Calculated properties

According to r2SCAN, cubic Au3Cs8 in Pm-3m has a ΔE_f of -0.18 eV atom⁻¹. According to r²SCAN+rVV10, orthorhombic CClHgNS in Pnma has a ΔE_f of -0.07 eV atom⁻¹.